First-principles data

α-GaN, O at an interstitial site (O_i) by r2SCAN with HSE06 band edges (remark: a lower state may be missing; a further charge may be stable) → highest stable defect charge state 1 e, lowest value of q among the stable charge states -2 e
zinc-blende GeSi (F-43m), Ir-for-Ge substitution (IrGe) by r2SCAN with HSE06 band edges → highest stable defect charge state 1 e, lowest value of q among the stable charge states -1 e
Pb2ZrTiO6 (R3m), H at an interstitial site (H_i) by HSE06 hybrid DFT (remark: a lower state may be missing) → highest stable defect charge state 1 e, lowest value of q among the stable charge states -1 e
GeSi3 (P-4m2), Gd-for-Si substitution (GdSi), an ordered alloy, on the 2g site with 2 Si + 2 Ge neighbours at a mean 2.38 Å by DD-RSH-CAM (remark: this method missed its lab check) → highest stable defect charge state 1 e, lowest value of q among the stable charge states -1 e
tetragonal ZrO2, Sc-for-Zr substitution (ScZr) by r2SCAN with HSE06 band edges (remark: this method missed its lab check) → highest stable defect charge state 1 e, lowest value of q among the stable charge states -1 e
zinc-blende GaSb (F-43m), C-for-Sb substitution (CSb) by HSE06 hybrid DFT (remark: not checked against measurements) → highest stable defect charge state 0.00 e, lowest value of q among the stable charge states -1 e
α-Al2O3, N at an interstitial site (N_i) by DD-RSH-CAM (remark: a lower state may be missing; a further charge may be stable; this method missed its lab check) → highest stable defect charge state 3 e
wurtzite CdSe (P63mc), interstitial Mo by r2SCAN+rVV10 with HSE06 band edges (remark: a lower state may be missing; a further charge may be stable) → highest stable defect charge state 3 e, lowest value of q among the stable charge states 0.00 e
diamond (C), Zn on a lattice site (ZnC) by DD-RSH-CAM → highest stable defect charge state 1 e, lowest value of q among the stable charge states -2 e
YAl3N4 (Cm), Co-for-Al substitution (CoAl), an ordered alloy, on the 2a site with 4 N neighbours at a mean 1.96 Å by HSE06 hybrid DFT (remark: a charge may not be stable; a further charge may be stable; this method missed its lab check) → highest stable defect charge state 2 e, lowest value of q among the stable charge states -3 e
4H-SiC, B-for-C substitution (BC), on the 2a site with 4 Si neighbours at a mean 1.89 Å by DD-RSH-CAM (remark: a charge may not be stable; this method missed its lab check) → highest stable defect charge state 1 e, lowest value of q among the stable charge states -1 e
CaF2 (Fm-3m), Zr-for-Ca substitution (ZrCa) by r2SCAN with HSE06 band edges (remark: a further charge may be stable) → highest stable defect charge state 2 e, lowest value of q among the stable charge states 0.00 e
2H-MoS2 (P63/mmc), Be on Mo's site by DD-RSH-CAM (remark: a further charge may be stable) → highest stable defect charge state 0.00 e
MgO (Fm-3m), B on O's site by DD-RSH-CAM → highest stable defect charge state 5 e, lowest value of q among the stable charge states -3 e
InAl7N8 (Cm), Fe-for-In substitution (FeIn), an ordered alloy by DD-RSH-CAM (remark: this method missed its lab check) → highest stable defect charge state 1 e, lowest value of q among the stable charge states -1 e
2H-WS2 (P63/mmc), Nb-for-W substitution (NbW) by HSE06 hybrid DFT (remark: this method missed its lab check) → highest stable defect charge state 0.00 e, lowest value of q among the stable charge states -1 e